DFT results

HSE06 on r²SCAN+rVV10 geometries predicts that polar orthorhombic (Pca21) HfO2 with Ti on 12.5% of the cation sites ((001) film at 0% biaxial strain, one quasi-random Hf28Ti4O64 cell, uniform polarization reversal through the tetragonal structure) (remark: not checked against measurements) has a transition-state energy for polarization switching, relative to the initial polar state of 51.7 meV per formula unit.
HSE06 on r²SCAN+rVV10 geometries gives AlN (wurtzite), Li content 8.33% and V content 8.33% of cation sites (zero stress, single Al40Li4V4N48 SQS, lowest-energy unconstrained switching path found, 48 f.u. reversed) (remark: not checked against measurements; a structure wasn't relaxed in its final electronic state; a structure has almost no gap, so the k-mesh may be too coarse; an electronic state is unsure) a transition-state energy for polarization switching, relative to the initial polar state of 67.7 meV per formula unit.
r²SCAN+rVV10 predicts that In-doped wurtzite GaN with In on 16.7% of cation sites ((0001) film with ε_xx = ε_yy = +1% in the film plane, one Ga40In8N48 SQS supercell, all dipoles reversed together via the layered hexagonal structure) (remark: not checked against measurements) has a transition-state energy for polarization switching, relative to the initial polar state of 503.8 meV per formula unit, an E_reversed − E_initial (dopants fixed in place) of 0.1 meV per formula unit and a P_s = ΔP/2 along the c axis of 124.9 μC/cm2.
r²SCAN+rVV10 predicts that polar orthorhombic (Pca21) ZrO2 with Er on 6.25% of the cation sites and compensating vacancies on 1.56% of the O sites ((111) film at 0% biaxial strain, one quasi-random Zr30Er2O63 cell, uniform polarization reversal with the polar and spacer layers swapping roles) (remark: not checked against measurements) has a transition-state energy for polarization switching, relative to the initial polar state of 33.1 meV per formula unit, an E_reversed − E_initial (dopants fixed in place) of 14.9 meV per formula unit, a P_s = ΔP/2 along the c axis of 48.0 μC/cm2 and a spontaneous polarization in the film thickness direction of 27.9 μC/cm2.
HSE06 on r²SCAN+rVV10 geometries predicts that wurtzite Zn0.67Mg0.33O with 2.08% of the anions replaced by S (zero pressure, single Zn32Mg16O47S SQS realization, uniform (no nucleation or domain walls) switching through the layered hexagonal structure) (remark: not checked against measurements) has a transition-state energy for polarization switching, relative to the initial polar state of 81.6 meV per formula unit.
HSE06 on r²SCAN+rVV10 geometries gives polar orthorhombic (Pca21) HfO2 with Ca on 6.25% of the cation sites and compensating vacancies on 3.12% of the O sites ((111) film at -2% biaxial strain, one quasi-random Hf30Ca2O62 cell, lowest unconstrained path found for polarization reversal in 32 formula units) (remark: not checked against measurements) a transition-state energy for polarization switching, relative to the initial polar state of 23.5 meV per formula unit.
DFT-LDA predicts that polar orthorhombic Hf0.75Zr0.25O2 (space group 29) with cation-site Mg at 6.25% and compensating O vacancies on 3.12% of the O sublattice (unstressed, one Hf23Zr7Mg2O62 SQS, uniform polarization inversion, SA-type oxygen displacement across the cation planes, Pbcm structure on the path) (remark: not checked against measurements) has a transition-state energy for polarization switching, relative to the initial polar state of 156.8 meV per formula unit, an E_reversed − E_initial (dopants fixed in place) of 14.2 meV per formula unit and a P_s = ΔP/2 along the c axis of 69.1 μC/cm2.
DFT (r2SCAN) predicts that wurtzite AlN with Mg on 16.7% of the cation sites and Si on 16.7% of the cation sites ((0001) film at -3% biaxial strain, one quasi-random Al32Mg8Si8N48 cell, lowest unconstrained path found for polarization reversal in 48 formula units) (remark: not checked against measurements) has a transition-state energy for polarization switching, relative to the initial polar state of 85.5 meV per formula unit.
DFT (PBEsol) gives Y- and V-codoped o-HfO2 (Pca2₁), Y at 9.38% and V at 9.38% of the cation sublattice (unstressed, one Hf26Y3V3O64 SQS, uniform polarization inversion, SA-type oxygen displacement across the cation planes, Pbcm structure on the path) (remark: not checked against measurements) a transition-state energy for polarization switching, relative to the initial polar state of 119.8 meV per formula unit, an E_reversed − E_initial (dopants fixed in place) of 7.6 meV per formula unit and a P_s = ΔP/2 along the c axis of 79.1 μC/cm2.
r²SCAN+rVV10 predicts that La- and Nb-codoped o-HfO2 (Pca2₁), La at 6.25% and Nb at 6.25% of the cation sublattice ((001) film, 0% biaxial strain, Hf28La2Nb2O64 SQS cell, homogeneous polarization switching via Pbcm with O crossing the cation planes) (remark: not checked against measurements) has a transition-state energy for polarization switching, relative to the initial polar state of 150.9 meV per formula unit, an E_reversed − E_initial (dopants fixed in place) of 1.8 meV per formula unit and a P_s = ΔP/2 along the c axis of 68.5 μC/cm2.
HSE06 on r²SCAN+rVV10 geometries gives Gd-doped wurtzite GaN with Gd on 33.3% of cation sites ((0001) film with ε_xx = ε_yy = +2% in the film plane, one Ga32Gd16N48 SQS supercell, all dipoles reversed together via the layered hexagonal structure) (remark: not checked against measurements) a transition-state energy for polarization switching, relative to the initial polar state of 287.3 meV per formula unit.
DFT (PBEsol) predicts that Ba- and Ta-codoped o-HfO2 (Pca2₁), Ba at 6.25% and Ta at 12.5% of the cation sublattice (0 GPa, one Hf26Ta4Ba2O64 quasirandom supercell, spatially uniform +P to −P switching, tetragonal pathway) (remark: not checked against measurements; the tetragonal structure is no minimum here, so the path may pass by others) has a transition-state energy for polarization switching, relative to the initial polar state of 48.4 meV per formula unit, an E_reversed − E_initial (dopants fixed in place) of -15.9 meV per formula unit and a P_s = ΔP/2 along the c axis of 53.4 μC/cm2.
DFT (r2SCAN) gives ferroelectric HfO2 (space group Pca2_1) doped with yttrium at 12.5% of the cation sites in clusters of neighboring atoms and compensated by vacancies at 3.12% of the oxygen sites (zero stress, Hf28Y4O62 supercell, homogeneous switching with the polar and spacer layers exchanging roles) (remark: not checked against measurements) a transition-state energy for polarization switching, relative to the initial polar state of 54.7 meV per formula unit, an E_reversed − E_initial (dopants fixed in place) of 43.0 meV per formula unit and a P_s = ΔP/2 along the c axis of 41.3 μC/cm2.
DFT (PBEsol) predicts that Cd-doped wurtzite ZnO with Cd on 25% of cation sites ((0001) film with ε_xx = ε_yy = +1% in the film plane, one Zn36Cd12O48 SQS supercell, all dipoles reversed together via the layered hexagonal structure) (remark: not checked against measurements) has a transition-state energy for polarization switching, relative to the initial polar state of 183.2 meV per formula unit, an E_reversed − E_initial (dopants fixed in place) of 0.6 meV per formula unit and a P_s = ΔP/2 along the c axis of 75.3 μC/cm2.
DFT (r2SCAN) gives wurtzite AlN co-doped with 2.08% C and 2.08% O on the anion sublattice (zero stress, Al48CN46O supercell, lowest-energy unconstrained polarization switching path found for 48 formula units) (remark: not checked against measurements) a transition-state energy for polarization switching, relative to the initial polar state of 76.4 meV per formula unit.
r²SCAN+rVV10 gives wurtzite AlN doped with Si (6.25% of cation sites), charge-compensated by cation vacancies (2.08% of cation sites) (film orientation (0001), 0% biaxial strain, single quasi-random Al44Si3N48 supercell, lowest unconstrained path located for switching 48 formula units) (remark: not checked against measurements) a transition-state energy for polarization switching, relative to the initial polar state of 71.5 meV per formula unit.
DFT (PBEsol) gives ZnO (wurtzite), Li content 4.17% and Al content 4.17% of cation sites (zero pressure, single Zn44Li2Al2O48 SQS realization, uniform (no nucleation or domain walls) switching through the layered hexagonal structure) (remark: not checked against measurements) a transition-state energy for polarization switching, relative to the initial polar state of 107.7 meV per formula unit, an E_reversed − E_initial (dopants fixed in place) of -0.8 meV per formula unit and a P_s = ΔP/2 along the c axis of 86.0 μC/cm2.
DFT (PBEsol) predicts that AlN (wurtzite), Be content 4.17% and Sn content 4.17% of cation sites (zero stress, single Al44Be2Sn2N48 SQS, lowest-energy unconstrained switching path found, 48 f.u. reversed) (remark: not checked against measurements) has a transition-state energy for polarization switching, relative to the initial polar state of 88.2 meV per formula unit.
DFT-LDA gives Sr- and W-codoped o-Hf0.5Zr0.5O2 (Pca2₁), Sr at 6.25% and W at 6.25% of the cation sublattice (zero stress, single Hf14Zr14Sr2W2O64 SQS, lowest-energy unconstrained switching path found, 32 f.u. reversed) (remark: not checked against measurements) a transition-state energy for polarization switching, relative to the initial polar state of 18.5 meV per formula unit.
DFT (r2SCAN) gives C-doped Pca2₁ Hf0.5Zr0.5O2 with C substituting on 3.12% of the anion sublattice and compensating O vacancies on 3.12% of O sites (zero stress, single Hf16Zr16C2O60 SQS cell, homogeneous polarization switching with polar and spacer layers interchanged) (remark: not checked against measurements) a transition-state energy for polarization switching, relative to the initial polar state of 48.0 meV per formula unit, an E_reversed − E_initial (dopants fixed in place) of 40.0 meV per formula unit and a P_s = ΔP/2 along the c axis of 44.5 μC/cm2.
DFT-LDA predicts that polar o-Hf0.25Zr0.75O2 with 6.25% of the cations replaced by Si (unstressed, one Zr23Hf7Si2O64 SQS, uniform polarization inversion, SA-type oxygen displacement across the cation planes, Pbcm structure on the path) (remark: not checked against measurements; a more distorted form of the stress-free polar phase is lower) has a transition-state energy for polarization switching, relative to the initial polar state of 170.5 meV per formula unit, an E_reversed − E_initial (dopants fixed in place) of 0.1 meV per formula unit and a P_s = ΔP/2 along the c axis of 80.1 μC/cm2.
r²SCAN+rVV10 gives Si- and Ti-codoped o-HfO2 (Pca2₁), Si at 6.25% and Ti at 6.25% of the cation sublattice (zero stress, single Hf28Si2Ti2O64 SQS cell, homogeneous polarization switching with polar and spacer layers interchanged) (remark: not checked against measurements; the polar phase is strongly distorted) a transition-state energy for polarization switching, relative to the initial polar state of 23.2 meV per formula unit, an E_reversed − E_initial (dopants fixed in place) of 2.8 meV per formula unit and a P_s = ΔP/2 along the c axis of 32.2 μC/cm2.
DFT-LDA predicts that Lu-doped wurtzite GaN with Lu on 33.3% of cation sites (film orientation (0001), -1% biaxial strain, single quasi-random Ga32Lu16N48 supercell, lowest unconstrained path located for switching 48 formula units) (remark: not checked against measurements) has a transition-state energy for polarization switching, relative to the initial polar state of 79.9 meV per formula unit.
DFT-LDA gives o-ZrO2 (Pca2_1) anion-codoped with N (1.56% of the anion sites) and H (1.56% of the anion sites) (crossing pathway (O through the cation planes, via Pbcm), uniform ferroelectric switching in a Zr32O62NH supercell at zero stress) (remark: not checked against measurements) a transition-state energy for polarization switching, relative to the initial polar state of 128.5 meV per formula unit, an E_reversed − E_initial (dopants fixed in place) of 4.5 meV per formula unit and a P_s = ΔP/2 along the c axis of 65.9 μC/cm2.